Computed values

| Crystal | System | Theory | Remark | one-sigma scatter of initial-state 1s BE shifts among In atoms [eV] | Lowest initial-state In 1s BE shift relative to the site average [eV] | Initial-state EB,max − ⟨EB⟩ for the In 1s level of these atoms [eV] |
|---|---|---|---|---|---|---|
| amorphous mixed oxide of indium, gallium and zinc in the atomic proportions 1:3:2 | 12 In atoms, quenched sample no. 4, free of defects | r2SCAN meta-GGA | not checked against measurements; a learned potential made the glass | 0.29 | -0.41 | 0.63 |